DFT results

[rVV10] WMo₂S₄Te₂ (Cm, No. 8): atomic volume = 21.2 Å³/atom
[r²SCAN] MgCu2SiTe4 (Pmn21): atomic volume = 27.8 Å³/atom
[PBEsol] Al₃PAs₂ (C2/m, No. 12): atomic volume = 17.3 Å³/atom
[r²SCAN] Sr5CaO6 (C2/m): atomic volume = 16.7 Å³/atom